We ran DFT (r2SCAN) on the Si–Sn complex (Si_Ga–Sn_Ga) in gallium nitride (GaN) (remark: at or just beyond a band edge in HSE06) and found that its transition level (+2/0) above E_v is 2.60 eV.